At the DFT-r2SCAN level, ErYRh2 (Fm-3m, #225) (remark: 4f moments left out) shows a magnetic moment of 0.00 Bohr magnetons per atom. According to r2SCAN+D4, 1T-HfS2 (P-3m1) has a magnetic moment of 0.00 Bohr magnetons per atom. At the DFT-r2SCAN level, W4MoC5 (C2, #5) shows a magnetic moment of 0.00 Bohr magnetons per atom. At the DFT-r2SCAN level, DyScS3 (Pnma, #62) (remark: 4f moments left out) shows a magnetic moment of 0.00 Bohr magnetons per atom. According to DFT-r2SCAN, SbAsO4 (P21/m, #11) has a magnetic moment of 0.00 Bohr magnetons per atom. At the DFT-PBE level, MgPtBi (F-43m) shows a magnetic moment of 0.00 Bohr magnetons per atom. According to r2SCAN+rVV10, RbSnBr3 (Cmc21) has a magnetic moment of 0.00 Bohr magnetons per atom. At the DFT-r2SCAN level, AcPtInSn2 (P4/nmm, #129) shows a magnetic moment of 0.00 Bohr magnetons per atom. According to DFT-r2SCAN, LiMgPd (P4/nmm, #129) has a magnetic moment of 0.00 Bohr magnetons per atom. According to DFT-r2SCAN, Mg4Rh3PtAl (I4mm) has a magnetic moment of 0.00 Bohr magnetons per atom. According to DFT-r2SCAN, Lu2HfO5 (Imm2, #44) has a magnetic moment of 0.00 Bohr magnetons per atom. At the DFT-r2SCAN level, YFeCoGe2 (I-4m2) shows a magnetic moment of 0.00 Bohr magnetons per atom. According to DFT-PBE, RbNi3S3 (Fmmm, #69) has a magnetic moment of 0.00 Bohr magnetons per atom. At the r2SCAN+rVV10 level, zinc-blende scandium phosphide shows a magnetic moment of 0.00 Bohr magnetons per atom. According to DFT-r2SCAN, CaAl2Se4 (Cccm, #66) has a magnetic moment of 0.00 Bohr magnetons per atom. At the DFT-r2SCAN level, Tb5Ni2Tl (I4/mcm, #140) (remark: 4f moments left out; the magnetic order is undecided) shows a magnetic moment of 0.04 Bohr magnetons per atom. At the DFT-r2SCAN level, Mg2Ni2Al (I4/mmm, #139) shows a magnetic moment of 0.00 Bohr magnetons per atom. At the r2SCAN+rVV10 level, YAgSe2 (P212121, #19) shows a magnetic moment of 0.00 Bohr magnetons per atom. At the DFT (LDA) level, YRu2P2 (I4/mmm, #139) shows a magnetic moment of 0.00 Bohr magnetons per atom. According to DFT-r2SCAN, K2Zr11NbTe8 (Pmma, #51) has a magnetic moment of 0.00 Bohr magnetons per atom. At the DFT-r2SCAN level, Ra2BaTiO5 (C2/m) shows a magnetic moment of 0.00 Bohr magnetons per atom. At the DFT-r2SCAN level, U2Fe4GeSi3 (Amm2) shows a magnetic moment of 0.46 Bohr magnetons per atom. At the DFT-r2SCAN level, CrFeSb4 (P2/m, #10) shows a magnetic moment of 0.00 Bohr magnetons per atom. At the DFT-r2SCAN level, Sm3Cu4Ge4 (Immm, #71) (remark: 4f moments left out) shows a magnetic moment of 0.00 Bohr magnetons per atom.